Calculated properties

Compound	Case	Method	Remark	Quadrupole coupling eQVzz/h of ¹⁷O [MHz]	Net spin on the atom (in its Voronoi cell) [electrons]
low quartz (SiO₂)	complex of an As atom occupying a Si lattice site and a B atom occupying a Si lattice site, charge +1, spin 1/2, about C1 symmetry, nucleus: O with 2 Si at 1.61 to 1.63 Å, 4.72 Å from the atom with the most spin	r²SCAN on HSE06 geometries	HSE06, which gave the structure, may spread the hole too far	-5.33	0.016